First-principles data

1. Ag₂SiSe₃(100) surface (Cmc2₁), film thickness 6.0 Å: HLE16 ionisation energy 6.82 eV
2. Cd2HfSnO6 (R3), neutral Li interstitial, 30-atom cell: r²SCAN+D3(BJ) computed widest gap in the density of states around EF 2.532 eV, computed energy of the lowest unoccupied state relative to the highest occupied state 0.000 eV
3. LaAuCu₄ (F4̄3m), Au_Cu⁰, 24-atom supercell, referenced to the pure elements: DFT (r2SCAN) E_f -0.52 eV
4. CdCrF6 (R-3), neutral Cd-on-Cr antisite, 32-atom cell, from the pure elements: DFT (r2SCAN) E_f 7.05 eV